compound, system, method, remark, "change in work of separation per antisite atom (Rice–Wang), antisite on the Ru fracture surface, negative for embrittlement [eV]", change in the work of separation per area (antisite atom on the Ru fracture surface) [J/m²]
Si atom replacing Mo at the coincident-lattice interface between tetragonal MoSi₂(110) and the (0001) face of Ru, "one antisite atom per 1.24 nm², matched at 7:19 surface cells, rotated by 4.2°, Ru strained by 1.6% and 1.3%", r2SCAN, "this method missed its lab check; an idealized interface, with no sites tried inside the Ru; a lower structure may exist; a lower, rearranged form isn't counted; the conductor would break within itself first", -1.58, -0.20